Simulation summary

Within CCSD(T)//PBE0-D3(BJ), the gas-phase reaction CrO2Br2 → CrO2Br + Br (remark: the program warned about an electronic state; a large T1 diagnostic) is found to have an enthalpy of bond dissociation at 298 K of 239.6 kJ/mol.
Within ωB97M-V//PBE0-D3(BJ), the gas-phase reaction Te(NHtBu)2 → Te(NHtBu) + NHtBu (remark: not checked against measurements) is found to have an enthalpy of bond dissociation at 298 K of 205.6 kJ/mol, a ΔGr at 298 K and 1 bar of 142 kJ/mol, a ΔGr at 500 K and 1 bar of 98 kJ/mol and a ΔGr at 700 K and 1 bar of 53 kJ/mol.
Within ωB97M-V//PBE0-D3(BJ), the gas-phase reaction V(nPr)Cl3 → VCl3 + nPr (remark: unsure, as CCSD(T) disagrees) is found to have an enthalpy of bond dissociation at 298 K of 160.2 kJ/mol, a ΔGr at 298 K and 1 bar of 103 kJ/mol, a ΔGr at 500 K and 1 bar of 65 kJ/mol and a ΔGr at 700 K and 1 bar of 27 kJ/mol.
Within ωB97M(2)//PBE0-D3(BJ), the gas-phase reaction BMe2F → BMe2 + F (remark: not checked against measurements) is found to have an enthalpy of bond dissociation at 298 K of 708.2 kJ/mol.